Compound & Space group & System & Method & Remark & Result \\
\hline
bare W(110) slab & - & reaction AlCl3 → AlCl2* + Cl* at a full inhibitor layer of aniline (bound by aniline → C6H6N* + ½ H2; 2.0 per nm²), less one molecule per cell,, 1.48 nm² supercell, gas pressure 10 Pa & transition-state theory on optB88-vdW//r2SCAN+rVV10 & not checked against measurements; the product can fall back, so it assumes a further step that takes 1 s; with estimated vibrations & log10(r_net / s⁻¹) per site at 150 °C, competing reactions neglected 2.3; log10(r_net / s⁻¹) per site at 250 °C, competing reactions neglected 1.9; log10(r_net / s⁻¹) per site at 350 °C, competing reactions neglected 1.6 \\
diamond cubic silicon & Fd-3m & Fe_{i}–Ge_{Si} complex, charge +1, spin 3/2, about Cs symmetry, nucleus: Si with 4 Si at 2.33 to 2.35 Å, 4.8 Å from the atom with the most spin & hybrid DFT (HSE06) & - & ∫(ρ↑ − ρ↓) dV over the atom's Voronoi cell 0.017 electrons; s contribution to the site's PAW-sphere spin magnetisation 0.002 electrons; p-projected spin magnetization within the atom's PAW sphere 0.009 electrons \\
MoOCl3 adsorbed on Si-terminated hexagonal MoSi2(10-11) & - & - & rev-vdW-DF2 & this method missed its lab check on binding energies; some starts fell apart, so it may be short-lived & Gibbs free energy change on adsorption (harmonic) at 200 °C and 10 Pa -1.60 eV; Gibbs free energy change on adsorption (harmonic) at 300 °C and 10 Pa -1.29 eV; Gibbs free energy change on adsorption (harmonic) at 400 °C and 10 Pa -0.99 eV \\
a free-standing (100) film of 6 cation layers cut from β (C2/m) Ga2O3 & - & indexed on a 12.2 × 3.0 × 5.8 Å cell, 2×1 cell, with 4 HF taken up on each face per 35 Å² cell & PBEsol on r2SCAN+rVV10 geometries & not checked against measurements; some molecules are loosely bound and turn easily; sensitive to the arrangement of H & vacuum-level difference ΔE_vac between the two sides (absolute value) 0.00 eV \\